| Crystal | Space group | System | Functional | Result |
|---|---|---|---|---|
| La6C2InSb | Fm-3m | - | mBEEF | volume per atom 27.9 Å3/atom |
| orthorhombic Ge₂N₂O | Imm2 | biaxially strained by -1% in the (100) plane | DFT-PBEsol | distance from O to its farthest first-shell neighbor 1.765 Å; out-of-plane strain ε⊥ for the (100) orientation 0.129 % |